{"compound": "AlMe2(OiPr) adsorbed on Si0.5Ge0.5(100)-(2×1), with one H on each dimer atom", "system": "coverage 0.82 per nm², reacted: its O on 1 Si, its Al on 1 Ge, inserted into a surface bond, and in the surface 1 Ge-Si bond opened", "method": "rev-vdW-DF2//r²SCAN+rVV10", "remark": "not checked against measurements; one random arrangement of the alloy; counts from the monomer, though the vapour can be largely dimers; other products may be lower", "ΔE_ads, reactive, from the gas phase (exothermic < 0) [eV]": -1.07}
{"compound": "a-In–Ga–Zn–O with cation ratio In:Ga:Zn = 2:3:1", "system": "In atom (neighbours O at 2.08, 2.09, 2.12, 2.14 and 2.24 Å; nearest metal Zn at 3.12 Å; 4.13 Å from the defect) at an O vacancy (charge +1; the missing O was bonded to 1 In and 2 Ga; nearest metals Ga at 1.8 Å, In at 1.9 Å, Ga at 2.8 Å, Ga at 3.2 Å and Ga at 3.6 Å)", "method": "DFT-r2SCAN", "remark": "a learned potential made the glass; this form is never the stable one in HSE06", "s-projected atomic spin population (PAW sphere) [electrons]": -0.001, "p-electron spin moment of the atom within its PAW sphere [electrons]": -0.001, "d contribution to the atomic spin moment inside the PAW sphere [electrons]": 0.001}
{"compound": "CCC* dissociation to C2* and C* over Si-terminated tetragonal MoSi2 (112)", "method": "RPBE//rev-vdW-DF2", "remark": "the surface itself rearranges", "activation energy from the adsorbed reactant [eV]": 1.86}
{"compound": "bilayer of WSSe (Se-W-S from the bottom) on MoSe2 sliding from AbA BaB to AbA CbC stacking", "system": "sites lettered from the bottom, anions in capitals, strained to a common lattice", "method": "r²SCAN+rVV10", "remark": "not checked against measurements", "lattice parameter a [Å]": 3.267, "biaxial lattice strain on MoSe2 [%]": -1.07, "biaxial strain of the WSSe (Se-W-S from the bottom) layer [%]": 0.93, "magnitude of the electrostatic potential step across a lone WSSe layer on this lattice [V]": 0.707, "change in electrostatic potential difference across the slab (vacuum above minus vacuum below) [mV]": 4.1, "magnitude of ΔP_2D/2 on switching (out-of-plane dipole per unit area) [pC/m]": 0.018}
{"compound": "NiCl2(10-14) slab", "system": "ligand transfer Cl* + HI → I* + HCl, which hands I to a top Ni atom (originally bonded to 5 Cl), 1.44 nm² cell", "method": "r²SCAN+rVV10", "remark": "not checked against measurements", "adsorption energy before reaction (negative if bound) [eV]": -0.43, "overall reaction energy, separated reactants to separated products [eV]": -0.07, "energy change from the separated reactants to the products as adsorbed, desorption not included [eV]": -0.39, "desorption energy of the volatile product [eV]": 0.32}
{"compound": "self-trapped holes (peroxide, charge state +2) in amorphous In-Zn-O (In:Zn = 5:1)", "system": "on atoms within a few Å of an O site at the top of the valence band, originally bonded to Zn at 1.97 Å, Zn at 1.99 Å, In at 2.11 Å, In at 2.28 Å", "method": "DFT-r2SCAN", "remark": "a learned potential made the glass; not checked against measurements, and a related check on crystals missed; a single hole may be bound too weakly; one site in one model; the holes would rather be in the valence band", "effective correlation energy U_eff [eV]": 0.23}
{"compound": "Si(111) with one H on each top Si atom", "system": "etch step (*Si)SiCl3 + Cl2(g) → *SiCl + SiCl4(g) (Cl2 breaking the last Si-Si back bond), 1.15 nm² cell", "method": "rev-vdW-DF2//r²SCAN+rVV10", "remark": "not checked against measurements", "adsorption energy before reaction (negative if bound) [eV]": -0.28, "overall reaction energy, separated reactants to separated products [eV]": -2.99, "energy change from the separated reactants to the products as adsorbed, desorption not included [eV]": -3.17, "desorption energy of the volatile product [eV]": 0.17}
{"compound": "O⁻ formation from gas-phase COCl2⁻ by neutral loss of CCl2", "method": "ωB97M-V//ωB97X-D3(BJ)", "remark": "not checked against measurements", "dissociation energy (T = 0 K) [eV]": 6.91}
{"compound": "CH3CH(CH3)NCHCNC(CH3)CH3 adsorbed on Ni(111)", "method": "rev-vdW-DF2", "shortest interfacial N–Ni bond, adsorbate N to surface Ni [Å]": 1.91, "shortest interfacial C–Ni bond, adsorbate C to surface Ni [Å]": 1.89, "d_max(C-C) within the adsorbate [Å]": 1.53, "maximum C-N bond length within the adsorbate [Å]": 1.50}
{"compound": "cyclo[CH(SiI3)CHCHCHCH] adsorbed on Ni/Si-terminated NiSi(010) (axes b < a < c)", "method": "optB88-vdW//rev-vdW-DF2", "remark": "the same calculation in rev-vdW-DF2 missed its lab check", "adsorption energy ΔE_ads (exothermic negative) [eV]": -2.51, "ΔE_form (ref. HI(g), SiH4(g), CH4(g), H2(g)) [eV]": 1.20}
{"compound": "β-Si3N4(0001), surface coverage 6.0 NH2 nm⁻² and 6.0 NH nm⁻²", "system": "reaction N-SiCl3* + NH3 → N-SiCl2(NH2)* + HCl (co-reactant's ligand exchange; following N-H* + SiCl4 → N-SiCl3* + HCl; the grafted Si is bonded to one NH of the surface), 1.50 nm² cell", "method": "r²SCAN+rVV10", "ΔE_ZPE of the intrinsic activation barrier (adsorbed state → TS) [eV]": -0.14, "zero-point vibrational contribution to the energy of the activated complex, relative to the separated reactants [eV]": 0.05, "ZPE correction to the adsorption energy of the unreacted adsorbed state [eV]": 0.19, "zero-point energy correction to the reaction energy from the separated reactants to the separated products [eV]": -0.05}
{"compound": "gaseous GeH2(GeH3)⁻", "system": "singlet, anion of: (germyl)dihydridogermanium", "method": "ωB97X-D3(BJ)", "Ge(center)–H(ligand) distance [Å]": 1.601, "Ge-Ge internuclear distance [Å]": 2.462, "Ge-Ge-H angle (at the central atom) [degrees]": 92, "H-Ge-H angle (at the central atom) [degrees]": 94}
{"compound": "pair of neutral Ti and Br atoms in vacuum", "system": "lowest electronic state found, relative to the separate atoms", "method": "scalar-relativistic CCSD(T)", "remark": "not checked against measurements", "E_int at R = 1.5 Å [eV]": 12.96, "E_int at R = 1.6 Å [eV]": 7.206, "E_int at R = 1.8 Å [eV]": 0.554, "E_int at R = 2 Å [eV]": -2.239, "E_int at R = 2.2 Å [eV]": -3.240}
{"compound": "4H-carborundum", "space_group": "#186", "system": "Ti interstitial (Ti_i), 4H polytype, charge +3, spin 1/2, about Cs symmetry, nucleus: Ti with 6 C at 1.96 to 2.42 Å and 6 Si at 2.23 to 2.54 Å, part of the defect and with the most spin", "method": "r²SCAN on HSE06 geometries", "remark": "a mean over unlike nuclei or directions", "spin density integrated over the atom's Voronoi cell [electrons]": 0.598}
{"compound": "low-density amorphous InGaZnO4 (5.24 g/cm³)", "system": "O atom (bonded to 1 Ga and 2 Zn; to 2 Ga and 2 Zn without the defect; 1.70 Å from the defect) at an O vacancy holding one H (charge +1; as H on metal; the missing O was bonded to 1 Ga and 2 Zn; nearest metals Ga at 1.9 Å, Zn at 2.1 Å, Zn at 2.2 Å, Zn at 3.0 Å and Ga at 3.0 Å)", "method": "HSE06 on r²SCAN geometries", "remark": "such values missed their lab check; a learned potential made the glass; includes a lasting rearrangement of the glass; the sign means little, as η is near 1", "¹⁷O quadrupole coupling constant (C_Q) [MHz]": 4.44}
{"compound": "amorphous In-Ga-Zn oxide (In:Ga:Zn = 2:1:2)", "system": "Ga atom (bonded to 4 O at 1.84 to 1.97 Å), defect-free, quenched sample 3", "method": "DFT-r2SCAN", "remark": "such values missed their lab check; a learned potential made the glass", "quadrupole interaction constant C_Q of the ⁷¹Ga nucleus [MHz]": 27.8, "asymmetry parameter of the nuclear quadrupole interaction": 0.47}
{"compound": "NH3 adsorbate on the clean (111) surface of silver", "system": "coverage 0.87 per nm², intact", "method": "vdW-DF2", "remark": "the same calculation in r2SCAN+rVV10 missed its lab check", "adsorbate binding energy E_b (more negative = stronger binding) [eV]": -0.39}
{"compound": "bare Cu(111)", "system": "Si atom (bonded to N and 3 C) of intact adsorbed SiMe3(NMe2), coverage 1.14 per nm²", "method": "RPBE ΔSCF on r²SCAN+rVV10 geometries", "remark": "its lab check passed, but had no case like this; the hole is probably overscreened in this small cell", "E_B(Si 2p3/2) (E_F = 0, calibrated to one experimental line) [eV]": 101.06}
{"compound": "a-In–Ga–Zn–O with cation ratio In:Ga:Zn = 3:1:1", "system": "O atom (bonded to 2 In, 1 Ga and 1 Zn; 2.78 Å from the defect) at interstitial H (charge -1; as a hydroxyl; nearest metals In at 2.7 Å, In at 2.7 Å, In at 3.0 Å, In at 3.3 Å and In at 3.5 Å)", "method": "DFT-r2SCAN", "remark": "such values missed their lab check; a learned potential made the glass; it may ionize in a larger cell; metals trap two of the electrons, and in HSE06 such forms are almost never as stable as charge +1; the sign means little, as η is near 1", "¹⁷O quadrupole coupling constant (C_Q) [MHz]": -2.30, "asymmetry parameter of the nuclear quadrupole interaction": 0.90}
{"compound": "intermediate in the aqueous cleavage of the Si-N bond of SiH3-NHSiH3 (a cluster model of hydrogen-rich nitride or polysilazane) by water (helped by H3PO4)", "system": "3 further explicit waters, etchant at 1 mol/L, associative path; at this point: adduct", "method": "ωB97M-V/SMD//B3LYP-D4", "Si-N Wiberg bond order (bond to the leaving group)": 0.39, "intrinsic atomic orbital (IAO) charge on the Si center [e]": 0.94, "IAO charge on the leaving N [e]": -0.94, "WBI(Si–O, new bond)": 0.43}
{"compound": "P on the Si sublattice at the Σ5 (210)[001] symmetric tilt GB of NiSi2 with the fluorite structure", "system": "substituting for Si 1.0 Å from the boundary plane, one solute atom per 1.30 nm²", "method": "DFT-r2SCAN", "remark": "not checked against measurements", "solute segregation energy, referenced to a substitutional site in bulk NiSi2 (negative values favour segregation) [eV]": -0.66}
{"compound": "a-In–Ga–Zn–O with cation ratio In:Ga:Zn = 2:2:1", "system": "O atom (bonded to 2 In and 2 Zn; 3.75 Å from the defect) at interstitial H (charge +1; as a hydroxyl; nearest metals Ga at 2.3 Å, Ga at 2.3 Å, Zn at 2.4 Å, Zn at 2.5 Å and In at 2.6 Å)", "method": "DFT-r2SCAN", "remark": "not checked against measurements; a learned potential made the glass; includes a lasting rearrangement of the glass; without the cell's charged background, about 0.2 eV higher per unit of positive charge; with the core hole its sign may differ", "O 1s XPS binding energy shift (initial-state approximation) referenced to the mean of all O sites in the defect-free film [eV]": -0.08, "initial-state contribution to the O 1s binding energy shift, referenced to the same atom with no defect present [eV]": 0.43}
{"compound": "monoclinic HfO2", "space_group": "P21/c", "system": "vanadium (V, which isn't a vacancy) on Hf's site, net spin 1 μB at charge +2 and 0 μB at charge +1", "method": "DFT-r2SCAN", "remark": "the same atoms are lower as another defect; one charge would lose its carrier to a band; the host itself traps this carrier about as well; this method missed its lab check", "(2+/+) CTL above the VBM [eV]": -0.29, "(2+/+) CTL below the CBM [eV]": 4.88}
{"compound": "initially bare bixbyite In2O3(111), after replacing 5.1 O per nm² by S", "system": "reaction O(surface) + H2S(g) → S(surface) + H2O(g), 1.78 nm² cell", "method": "RPA@PBEsol//r²SCAN+rVV10", "remark": "not checked against measurements", "mean energy change of the reaction on going from zero to this coverage [eV]": -1.00}
{"compound": "SiO2/4H-SiC stack with (0001) and (000-1) interfaces", "system": "C atom (bonded to 3 Si at 1.84 Å; 0.0 Å from the defect's centre; 0.9 Å into the 4H-SiC from the interface at the C face (000-1) of 4H-SiC) at a C dangling bond (backed by three Si) (charge 0; spin moment 1 μB; 0.9 Å into the 4H-SiC from the interface at the C face (000-1) of 4H-SiC) in a stack", "method": "DFT-HSE06", "remark": "one small model of the interface", "ground-state intrinsic atomic orbital (IAO) charge on the carbon atom [e]": -0.82}
{"compound": "gas-phase ion-pair formation e⁻ + SiH2Me2 → SiH2Me⁺ + CH3⁻ + e⁻", "method": "PBE0-D3(BJ)//ωB97X-D3(BJ)", "remark": "not checked against measurements", "0 K thermochemical limit for the reaction [eV]": 11.19}
{"compound": "[Sn(C2H3O2)(OH)5]²⁻ dianion in the aqueous phase", "system": "octahedral, singlet, ligand bound by 1 carboxyl O; ligand, in any protonation state: acetate", "method": "B3LYP-D4/C-PCM with 12 explicit outer waters", "⟨r(Sn–O_carboxyl)⟩ [Å]": 2.189, "Sn–O(H) bond length (avg.) [Å]": 2.077, "number of hydrogen bonds accepted from the solute by outer-shell water molecules": 4, "hydrogen-bond number N_HB (donor: outer waters, acceptor: solute)": 10}
{"compound": "SiOCH model surface of methylated a-SiO2 (2.8 Si-CH3/nm², 1.4 OH/nm²)", "system": "HfCl4 adsorbed, 1.45 nm² cell", "method": "r²SCAN+rVV10", "remark": "not checked against measurements; one patch of a glass that a learned potential made; the slab may have a lower form", "adsorption energy of the intact molecule, negative when bound [eV]": -0.98}
{"compound": "a Ga dangling bond (backed by three N) near the interface of Al2O3 on Al0.25Ga0.75N(0001)", "system": "0.9 Å into the Al0.25Ga0.75N from interface 1, the Ga face, (0001), of Al0.25Ga0.75N against Al2O3, total charge 0, reaction: Ga• + H2 → Ga-H + H", "method": "HSE06 + transition-state theory with a kT/h prefactor", "remark": "one path at one site in one model; not checked against measurements", "log10 of the ZPE-corrected forward rate constant in s⁻¹ at 125 °C": 6.4, "log10 of the ZPE-corrected forward rate constant in s⁻¹ at 400 °C": 9.3}
{"compound": "ZrB2 (zirconium boride)", "space_group": "#191", "system": "AlB2-type structure, in shear on (0001) along [1-100], other stresses relaxed", "method": "DFT-r2SCAN", "remark": "this method missed its lab check; in r2SCAN an instability sets in before the peak", "ideal shear strength (first maximum of the true stress) [GPa]": 42.3, "theoretical shear strength normalised by the shear modulus": 0.164}
{"compound": "Br3CsHg", "space_group": "#221", "system": "r2SCAN structure", "method": "r²SCAN with spin–orbit coupling + Boltzmann transport with a constant relaxation time", "remark": "the same calculation in r2SCAN missed its lab check on Hall coefficients for a constant mean free path; without dispersion, so weakly bound layers or chains may lie too far apart; the mean Hall coefficient's sign depends on the scattering that is assumed", "ordinary Hall coefficient R_0 in the weak-field limit at 295 K (negative for electron-like carriers) [×10⁻¹⁰ m³/C]": -133}
{"compound": "Pt3Sb2", "space_group": "Ibam", "system": "r2SCAN structure, axes c < a < b", "method": "r²SCAN with spin–orbit coupling + Boltzmann transport with a constant relaxation time", "remark": "the same calculation in r2SCAN missed its lab check on Hall coefficients for a constant mean free path; the mean Hall coefficient's sign depends on the scattering that is assumed", "ordinary low-field Hall coefficient R_H for B ∥ a at 295 K (negative for electrons) [×10⁻¹⁰ m³/C]": 4.58, "ordinary Hall coefficient for B ∥ b and ω_cτ ≪ 1 at 295 K (R_H < 0 for electrons) [×10⁻¹⁰ m³/C]": 4.02, "ordinary weak-field Hall coefficient at 295 K with the field along the c axis (negative for electron-like carriers) [×10⁻¹⁰ m³/C]": 1.50, "low-field ordinary Hall constant at 295 K, averaged over field directions (positive if hole-like) [×10⁻¹⁰ m³/C]": 3.36}